First-principles data

According to HSE06 on r2SCAN+rVV10 geometries, V_O point defect at the 180° DW on (010) in o-HfO₂ (Pca2_1) (with the tetragonal pattern reversed and the polar layers in register, which is locally Pbca, at +1% biaxial strain across the polar axis, charge 0, defect at (0.25, 0.75, 0.25) of the non-polar parent's cell, 3-fold O site, one defect per 53 Å² of wall) (remark: not checked against measurements) has a trapping energy of the defect at the domain wall, positive if attractive of 0.008 eV and an absolute difference in defect energy between the two domains of 0.000 eV.
At the PBEsol on r2SCAN+rVV10 geometries level, H substituting for O at the 180° domain wall on (100) in ferroelectric orthorhombic (Pca2_1) HfO₂ (with the tetragonal pattern reversed and the polar layers in register, charge +1, defect at (0.25, 0.75, 0.25) of the non-polar parent's cell, 3-fold O site, one defect per 51 Å² of wall) (remark: not checked against measurements; the wall slides freely from some places; uncorrected for its images' field, which can attract the wall) shows a trapping energy of the defect at the domain wall, positive if attractive of 0.391 eV.
At the PBEsol on r2SCAN+rVV10 geometries level, wz-AlN with V_N at the 180° DW on (21-30) (an IDB* broken by a kink at every 2.5 cells, which steps forward by shifting these kinks along, carrying one defect of charge +3 on every 123 Å² of wall) (remark: not checked against measurements; uncorrected for its images' field, which can attract the wall) shows a trapping energy of the defect at the domain wall, positive if attractive of 0.499 eV and an absolute difference in defect energy between the two domains of 0.000 eV.
At the LDA on r2SCAN+rVV10 geometries level, substitutional K_Ba at the 180° domain boundary on (100) in tetragonal BaTiO₃ (film lattice parameters a and b pinned to SrTiO₃, defect charge -1, on site (0, 0, 0) of the non-polar prototype cell, one defect in every 65 Å² of wall plane) (remark: not checked against measurements; uncorrected for its images' field, which can attract the wall) shows a trapping energy of the defect at the domain wall, positive if attractive of 0.002 eV and an absolute difference in defect energy between the two domains of 0.000 eV.
At the r2SCAN+rVV10 level, an interstitial proton bonded to nitrogen at a (21-30)-oriented 180° domain wall of wurtzite GaN (an IDB* broken by a kink at every 2.5 cells, which steps forward by shifting these kinks along, carrying one defect of charge +1 on every 87 Å² of wall) (remark: not checked against measurements; uncorrected for its images' field, which can attract the wall) shows a trapping energy of the defect at the domain wall, positive if attractive of 0.590 eV and an absolute difference in defect energy between the two domains of 0.000 eV.
According to LDA on r2SCAN+rVV10 geometries, N substituting for O at the 180° domain wall on (010) in ferroelectric orthorhombic (Pca2_1) Hf₀.₅Zr₀.₅O₂ (with the tetragonal pattern kept and the polar layers in register, cations ordered in planes that alternate along c, at -2% biaxial strain across the polar axis, charge -1, defect at (0.25, 0.75, 0.25) of the non-polar parent's cell, 3-fold O site, one defect per 53 Å² of wall) (remark: not checked against measurements; the periodic cell distorts the wall's potential step; a lower state, in which the wall leaves or distant rows reverse, isn't counted; uncorrected for its images' field, which can attract the wall) has a trapping energy of the defect at the domain wall, positive if attractive of 0.424 eV.
At the HSE06 on r2SCAN+rVV10 geometries level, Al substituting for Hf at the 180° domain wall on (010) in ferroelectric orthorhombic (Pca2_1) Hf₀.₅Zr₀.₅O₂ (X_2^- mode changes sign across the DW, polar layers unshifted (locally Pbca), [001] layered cation ordering, q = -1, site (0, 0, 0) in the nonpolar reference cell, 1 defect/53 Å² of DW) (remark: not checked against measurements; uncorrected for its images' field, which can attract the wall) shows a trapping energy of the defect at the domain wall, positive if attractive of 0.002 eV and an absolute difference in defect energy between the two domains of 0.020 eV.
According to r2SCAN on r2SCAN+rVV10 geometries, O in place of N at the 180° domain wall on (21-30) in wurtzite AlN (an IDB* with a kink every 2½ cells, whose step moves those kinks, at +2% biaxial strain across the polar axis, charge +1, one defect per 82 Å² of wall) (remark: not checked against measurements; uncorrected for its images' field, which can attract the wall) has a trapping energy of the defect at the domain wall, positive if attractive of 0.120 eV and an absolute difference in defect energy between the two domains of 0.000 eV.
According to r2SCAN+rVV10, Al in place of Zr paired with a vacancy of O at the 180° domain wall on (010) in polar orthorhombic (Pca21) ZrO2 (with the tetragonal pattern reversed and the polar layers in register, which is locally Pbca, charge +1, defect at (0, 0, 0) and (0.25, -0.25, 0.25) of the non-polar parent's cell, 3-fold O site, one defect per 54 Å² of wall) (remark: not checked against measurements; uncorrected for its images' field, which can attract the wall) has a trapping energy of the defect at the domain wall, positive if attractive of -0.004 eV and an absolute difference in defect energy between the two domains of 0.000 eV.
According to r2SCAN+rVV10, (Sc_Al, V_N) defect pair at the 180° domain wall parallel to (10-10) in hexagonal wurtzite AlN ({10-10} inversion domain boundary, IDB* structure, charge state q = +1, defect at (0.333, 0.667, 0) and (-0.333, 0.333, 0) in fractions of the nonpolar parent cell, defect coverage one per 185 Å²) (remark: not checked against measurements; uncorrected for its images' field, which can attract the wall) has a trapping energy of the defect at the domain wall, positive if attractive of 0.344 eV and an absolute difference in defect energy between the two domains of 0.000 eV.
According to LDA on r2SCAN+rVV10 geometries, Si in place of Al at the 180° domain wall on (10-10) in wurtzite AlN (the zigzag inversion boundary IDB*, at -2% biaxial strain across the polar axis, charge +1, one defect per 92 Å² of wall) (remark: not checked against measurements; uncorrected for its images' field, which can attract the wall) has a trapping energy of the defect at the domain wall, positive if attractive of 0.109 eV and an absolute difference in defect energy between the two domains of 0.000 eV.
At the r2SCAN on r2SCAN+rVV10 geometries level, a substitutional Mg–Hf pair on Al sites at the 180° (10-10) domain wall of wurtzite AlN ({10-10} inversion domain boundary, IDB* structure, charge state q = 0, defect at (0.333, 0.667, 0) and (-0.333, 0.333, -0.5) in fractions of the nonpolar parent cell, defect coverage one per 93 Å²) (remark: not checked against measurements) shows a trapping energy of the defect at the domain wall, positive if attractive of 0.048 eV and an absolute difference in defect energy between the two domains of 0.071 eV.